Formula & System & Theory & Remark & Quadrupole coupling C_Q of ¹¹⁵In [MHz] \\
\hline
InGaZnO$_4$ with an amorphous structure & In atom (bonded to 5 O and 1 H; to 5 O without the defect; 2.02 Å from the defect) at interstitial H (charge -1; as H on metal; nearest metals In at 1.8 Å, In at 2.0 Å, Ga at 3.0 Å, Ga at 3.0 Å and In at 3.1 Å) & LAK on r²SCAN geometries & such values missed their lab check, which had only other elements; a learned potential made the glass; usually not the lowest form at this charge; includes a lasting rearrangement of the glass & -192 \\